## FrRb2Ga9 [I-4m2]
r2SCAN meta-GGA results
mean net atomic charge of Fr from Bader analysis: 0.64 e
mean net atomic charge of Rb from Bader analysis: 0.74 e
mean net atomic charge of Ga from Bader analysis: -0.24 e

## MnZr2S4 [Cm, no. 8]
r2SCAN meta-GGA results
mean net atomic charge of Mn from Bader analysis: 1.04 e
mean net atomic charge of Zr from Bader analysis: 1.97 e
mean net atomic charge of S from Bader analysis: -1.25 e

## W2Rh9Zn [P4/mmm, no. 123]
r2SCAN meta-GGA results
mean net atomic charge of W from Bader analysis: 1.16 e
mean net atomic charge of Rh from Bader analysis: -0.31 e
mean net atomic charge of Zn from Bader analysis: 0.48 e

## CrMn5Co6 [Immm]
r2SCAN meta-GGA results
mean net atomic charge of Cr from Bader analysis: 0.64 e
mean net atomic charge of Mn from Bader analysis: 0.45 e
mean net atomic charge of Co from Bader analysis: -0.48 e

## La3Mg7Cu4 [C2/m, no. 12]
r2SCAN meta-GGA results
mean net atomic charge of La from Bader analysis: 1.15 e
mean net atomic charge of Mg from Bader analysis: 1.04 e
mean net atomic charge of Cu from Bader analysis: -2.69 e

## NiPd2Se6 [C2/m, no. 12]
r2SCAN+rVV10 results
mean net atomic charge of Ni from Bader analysis: 0.51 e
mean net atomic charge of Pd from Bader analysis: 0.31 e
mean net atomic charge of Se from Bader analysis: -0.19 e

## BaY(BO3)2 [C2/c, no. 15]
r2SCAN meta-GGA results
mean net atomic charge of Ba from Bader analysis: 1.66 e
mean net atomic charge of Y from Bader analysis: 2.34 e
mean net atomic charge of B from Bader analysis: 2.41 e
mean net atomic charge of O from Bader analysis: -1.47 e

## Ca2Rh4InGe3 [P-4m2, no. 115]
r2SCAN meta-GGA results
mean net atomic charge of Ca from Bader analysis: 1.44 e
mean net atomic charge of Rh from Bader analysis: -0.85 e
mean net atomic charge of In from Bader analysis: 0.46 e
mean net atomic charge of Ge from Bader analysis: 0.01 e

## K5Pb2S5 [C2/m]
r2SCAN+rVV10 results
mean net atomic charge of K from Bader analysis: 0.81 e
mean net atomic charge of Pb from Bader analysis: 0.90 e
mean net atomic charge of S from Bader analysis: -1.17 e

## SrCaZnBi2 [Cmc21, no. 36]
r2SCAN+rVV10 results
mean net atomic charge of Sr from Bader analysis: 1.41 e
mean net atomic charge of Ca from Bader analysis: 1.36 e
mean net atomic charge of Zn from Bader analysis: 0.09 e
mean net atomic charge of Bi from Bader analysis: -1.43 e

## Mg2PbBi2 [P-3m1, no. 164]
r2SCAN+rVV10 results
mean net atomic charge of Mg from Bader analysis: 1.50 e
mean net atomic charge of Pb from Bader analysis: 0.53 e
mean net atomic charge of Bi from Bader analysis: -1.77 e

## Zr5Si3 [I4/mcm, no. 140]
r2SCAN meta-GGA results
mean net atomic charge of Zr from Bader analysis: 1.09 e
mean net atomic charge of Si from Bader analysis: -1.82 e